Calculated properties

* near-interfacial O_i defect in an a-Al2O3/a-InGaZn4O7 stack, within amorphous Al2O3, 5.1 Å off interface 1, attached to 3 Al in charge state q = 0, to 3 Al in charge state q = -2: HSE06 (remark: one site in one model; the defect moves or rebonds away from this site; not converged with the cell's size; this method missed its lab check; includes rebonding) ε_vert(-2→-1) − E_VBM(a-InGaZn4O7) 0.54 eV, E(q = -1, geometry of q = -2) − E(q = -1, relaxed geometry) 1.41 eV, mass-weighted atomic displacement on charge capture or emission, ΔQ (-1/-2) 4.3 amu^½ Å